First-principles data

## monoclinic hafnium oxide [P2₁/c], Ti_Hf-Lu_Hf pair, charge +2, spin 3/2, about C1 symmetry, nucleus: O with 1 Ti at 2.12 Å and 2 Hf at 2.24 to 2.29 Å, with the most spin
r2SCAN on HSE06 geometries results
remark: in a test radical the isotropic part was over 25% off the all-electron value
¹⁷O A_iso: -30.5 MHz
anisotropic ¹⁷O hyperfine coupling constant b (A∥ = a + 2b): -37.8 MHz

## α-Al2O3 [R-3c], N on O's site next to Zr on Al's site, charge +1, spin 1/2, about C1 symmetry, nucleus: O with 3 Al at 1.85 to 2.01 Å and 1 Zr at 1.97 Å, 4.07 Å from the atom with the most spin
r2SCAN on HSE06 geometries results
remark: in a test radical the isotropic part was over 25% off the all-electron value
¹⁷O A_iso: -5.57 MHz
anisotropic ¹⁷O hyperfine coupling constant b (A∥ = a + 2b): -3.77 MHz

## monoclinic ZrO2 [P21/c], C on O's site next to Nb on Zr's site, charge -2, spin 1/2, on the O site with 4 Zr at a mean 2.21 Å, about C1 symmetry, nucleus: O with 2 Zr at 2.03 to 2.12 Å and 1 Nb at 2.11 Å, 2.11 Å from the atom with the most spin
DD-PBE0 on HSE06 geometries results
¹⁷O A_iso: 3.40 MHz
anisotropic ¹⁷O hyperfine coupling constant b (A∥ = a + 2b): -1.90 MHz
¹⁷O nuclear quadrupole coupling e²Qq/h: -1.13 MHz
Voronoi atomic spin population ρ: 0.028 electrons

## MgO [Fm-3m], Ti on Mg's site next to a vacancy of O, charge 0, spin 1, about C4v symmetry, nucleus: O with 5 Mg at 2.08 to 2.10 Å and 1 Ti at 2.27 Å, 2.27 Å from the atom with the most spin
PBEsol on HSE06 geometries results
¹⁷O A_iso: 0.57 MHz
anisotropic ¹⁷O hyperfine coupling constant b (A∥ = a + 2b): 0.82 MHz
¹⁷O nuclear quadrupole coupling e²Qq/h: -0.54 MHz
Voronoi atomic spin population ρ: 0.034 electrons

## HZO [Pc], Ti_Hf-La_Zr pair, polar orthorhombic phase, Hf and Zr in alternate (001) planes, charge -2, spin 1/2, about C1 symmetry, nucleus: O with 1 Ti at 1.92 Å, 1 Hf at 2.03 Å and 1 La at 2.40 Å, 1.92 Å from the atom with the most spin
r2SCAN on HSE06 geometries results
remark: in a test radical the isotropic part was over 25% off the all-electron value
¹⁷O A_iso: 5.36 MHz
anisotropic ¹⁷O hyperfine coupling constant b (A∥ = a + 2b): -1.48 MHz

## HfSiO4 [I41/amd], Co on Hf's site, charge -2, spin 3/2, about Cs symmetry, nucleus: O with 1 Si at 1.61 Å, 1 Co at 2.15 Å and 1 Hf at 2.16 Å, 2.15 Å from the atom with the most spin, mean of 2 alike
HSE06 results
¹⁷O A_iso: -12.7 MHz
anisotropic ¹⁷O hyperfine coupling constant b (A∥ = a + 2b): -1.83 MHz
Voronoi atomic spin population ρ: 0.025 electrons
site-projected net spin of s character (PAW sphere): 0.004 electrons
N_p↑ − N_p↓ in the atom's PAW sphere: 0.017 electrons

## cubic yttrium oxide [Ia3̄], Fe_Y, charge -1, spin 2, on the Y site with 6 O at a mean 2.28 Å, about Ci symmetry, nucleus: O with 1 Fe at 2.23 Å and 3 Y at 2.24 to 2.30 Å, 2.23 Å from the atom with the most spin, mean of 2 alike
DD-PBE0 on HSE06 geometries results
¹⁷O A_iso: -6.93 MHz
anisotropic ¹⁷O hyperfine coupling constant b (A∥ = a + 2b): -1.25 MHz
¹⁷O nuclear quadrupole coupling e²Qq/h: -1.82 MHz
Voronoi atomic spin population ρ: 0.041 electrons

## quartz (silica) [P3₂21], Sn_Si-Al_Si pair, charge +1, spin 1, about C1 symmetry, nucleus: O with 1 Si at 1.68 Å and 1 Al at 1.79 Å, 2.76 Å from the atom with the most spin
DD-PBE0 on HSE06 geometries results
remark: HSE06, which gave the structure, may spread the hole too far
¹⁷O A_iso: -30.2 MHz
anisotropic ¹⁷O hyperfine coupling constant b (A∥ = a + 2b): -65.4 MHz
¹⁷O nuclear quadrupole coupling e²Qq/h: -14.5 MHz
Voronoi atomic spin population ρ: 0.866 electrons